Simulation summary

The (102) face of BaNd2CoS5 (barium neodymium cobalt sulfide) (I4/mcm) (top layer Nd, then S) was studied in r²SCAN (remark: 4f levels left out), where its direction-averaged surface stress (tensile positive) equals 0.3 N/m.
The (101) face of CuAuSn intermetallic (I4/mmm) (top layer a half layer of Cu, then Sn) was studied in r²SCAN, where its direction-averaged surface stress (tensile positive) equals 0.5 N/m.
Within r²SCAN, the (013) face of CrAl2 intermetallic (Pnma) (top layer CrAl2, then CrAl2) is found to have a direction-averaged surface stress (tensile positive) of 1.3 N/m.
The (001) face of BaNiS2 (barium nickel sulfide) (P4/nmm) (top layer S, then Ba) was studied in r²SCAN, where its direction-averaged surface stress (tensile positive) equals 0.9 N/m.
Within r²SCAN, the (010) surface of LaAu (Cmcm) (ending in La over Au) is found to have a direction-averaged surface stress (tensile positive) of 1.2 N/m.
Within r²SCAN, the (001) face of Ti2CrPt intermetallic (P4/mmm) (top layer a half layer of Pt, then Ti) is found to have a direction-averaged surface stress (tensile positive) of 2.7 N/m.
The (100) face of Ti4InN (titanium indium nitride) (Cmcm) (top layer Ti4InN, then Ti4InN) was studied in r²SCAN, where its direction-averaged surface stress (tensile positive) equals 1.1 N/m.
Within r²SCAN, the (100) face of Sr2PtIrO6 (strontium platinum iridium oxide) (C2/m) (top layer Sr, then O) (remark: The ionisation energy lies outside the usual range, so it may be wrong) is found to have a direction-averaged surface stress (tensile positive) of -1.0 N/m.